DFT results

When CsK4AuSn4 [I-4] is calculated with HSE06, the calculated E<sub>g</sub> (direct) is 1.30 eV.
When F<sub>6</sub>FeMoRb [I-4m2] is calculated with r2SCAN+U, the largest site-resolved magnetic moment is 3.46 μB and the magnetic polarization J is 0.00 T.
We ran PBE on AsF<sub>6</sub>Tl [R-3m] and found that its calculated band-gap energy is 4.9 eV.
We ran r2SCAN on LiNaO<sub>7</sub>Si<sub>3</sub> [C222<sub>1</sub>] (gap: HSE06, wavelength: 589, thickness: 500) and found that its calculated Kane energy E<sub>P</sub> of the lowest direct interband transition is 0.07 eV.
We ran r2SCAN on Li2Cu2TeO6 [C2/m] and found that its V/N is 11 Å³/atom.
We ran r2SCAN on TlTbTe4 [P4/nbm] and found that its density is 7.14 g/cm³ and its decomposition energy (negative if stable) is 10 meV atom⁻¹.
We ran r2SCAN on DyMnO<sub>3</sub> [Pnma] (remark: 4f moments left out) and found that its net magnetic moment μ is 0.0 μB/atom.
We ran r2SCAN on Ga<sub>9</sub>Gd<sub>2</sub> [P-62m] and found that its V/N is 20 Å³/atom.
When PbFCl-type LaSeF [P4/nmm] is calculated with HSE06, the V/N is 21 Å³/atom.
We ran HSE06 on Cl<sub>2</sub>IrTeTl [Pnma] and found that its calculated band-gap energy is 2.2 eV.
We ran PBE on CeTcSi2 [Cmcm] and found that its V/N is 19 Å³/atom.
When Rb2CuInI6 [P1] is calculated with r2SCAN+rVV10, the net magnetic moment μ is 0.0 μB/atom.